DFT results

## hexagonal K2GeF6 [P63mc]
r2SCAN results
position of the strongest infrared absorption band: 591 cm-1
intensity of the strongest infrared line: 540 km/mol
total integrated IR intensity: 1575 km/mol
maximum polar LO phonon wavenumber: 641 cm-1

## Ba5SrO6 [C2/m]
r2SCAN results
position of the strongest infrared absorption band: 115 cm-1
intensity of the strongest infrared line: 2300 km/mol
total integrated IR intensity: 8790 km/mol
maximum polar LO phonon wavenumber: 418 cm-1

## Pd1 Si1 Te3 [C2/m]
r²SCAN+rVV10 and r²SCAN results
position of the strongest infrared absorption band: 301 cm-1
intensity of the strongest infrared line: 216 km/mol
total integrated IR intensity: 494 km/mol
maximum polar LO phonon wavenumber: 389 cm-1

## Cl2 Cs1 O3 Se1 Y1 [P21/c]
r²SCAN+rVV10 and r²SCAN results
position of the strongest infrared absorption band: 668 cm-1
intensity of the strongest infrared line: 981 km/mol
total integrated IR intensity: 3418 km/mol
maximum polar LO phonon wavenumber: 869 cm-1

## Ba1 Li1 P1 [P63/mmc]
r²SCAN+rVV10 and r²SCAN results
position of the strongest infrared absorption band: 357 cm-1
intensity of the strongest infrared line: 545 km/mol
total integrated IR intensity: 1661 km/mol
maximum polar LO phonon wavenumber: 398 cm-1

## Ca2Nb2O7 [Cmc21]
r2SCAN results
position of the strongest infrared absorption band: 224 cm-1
intensity of the strongest infrared line: 2163 km/mol
total integrated IR intensity: 15372 km/mol
maximum polar LO phonon wavenumber: 900 cm-1

## Au1 O9 V3 [C2/c]
r2SCAN results
position of the strongest infrared absorption band: 722 cm-1
intensity of the strongest infrared line: 4591 km/mol
total integrated IR intensity: 18853 km/mol
maximum polar LO phonon wavenumber: 1060 cm-1

## stibiocolumbite (NbSbO4)
r2SCAN results
position of the strongest infrared absorption band: 511 cm-1
intensity of the strongest infrared line: 1422 km/mol
total integrated IR intensity: 11047 km/mol
maximum polar LO phonon wavenumber: 908 cm-1

## BaAg2S2 [I41/amd]
r²SCAN+rVV10 and r²SCAN results
position of the strongest infrared absorption band: 198 cm-1
intensity of the strongest infrared line: 389 km/mol
total integrated IR intensity: 938 km/mol
maximum polar LO phonon wavenumber: 357 cm-1

## ScTaNbO6 [P42nm]
r²SCAN and HSE06 results
position of the strongest infrared absorption band: 176 cm-1
intensity of the strongest infrared line: 3682 km/mol
total integrated IR intensity: 15078 km/mol
maximum polar LO phonon wavenumber: 825 cm-1

## Cr2 O6 U1 [P-31m]
r²SCAN+U and HSE06 results
position of the strongest infrared absorption band: 461 cm-1
intensity of the strongest infrared line: 4139 km/mol
total integrated IR intensity: 10902 km/mol
maximum polar LO phonon wavenumber: 758 cm-1

## Ag6MgF8 [R-3]
r2SCAN results
position of the strongest infrared absorption band: 435 cm-1
intensity of the strongest infrared line: 671 km/mol
total integrated IR intensity: 2978 km/mol
maximum polar LO phonon wavenumber: 472 cm-1

## Pd3P2S8 [P-3m1]
r²SCAN+rVV10 and r²SCAN results
position of the strongest infrared absorption band: 711 cm-1
intensity of the strongest infrared line: 2146 km/mol
total integrated IR intensity: 2944 km/mol
maximum polar LO phonon wavenumber: 749 cm-1

## FeAl2O4 [I41/amd]
r²SCAN+U and HSE06 results
position of the strongest infrared absorption band: 463 cm-1
intensity of the strongest infrared line: 2120 km/mol
total integrated IR intensity: 5507 km/mol
maximum polar LO phonon wavenumber: 823 cm-1

## Ag2 Ge1 S4 Sn1 [Pmn21]
r2SCAN results
position of the strongest infrared absorption band: 368 cm-1
intensity of the strongest infrared line: 957 km/mol
total integrated IR intensity: 3008 km/mol
maximum polar LO phonon wavenumber: 405 cm-1

## Ca2Bi2Se5 [P-3m1]
r²SCAN+rVV10 and r²SCAN results
position of the strongest infrared absorption band: 107 cm-1
intensity of the strongest infrared line: 892 km/mol
total integrated IR intensity: 3265 km/mol
maximum polar LO phonon wavenumber: 264 cm-1